1. rhombohedral Ag3Mg4 (space group R-3), neutral silver-site vacancy, periodic cell with 28 atoms: vdW-DF-cx (remark: doubtful) density of electronic states g(E) within roughly 0.4 eV on either side of the Fermi level 0.329 states/eV per atom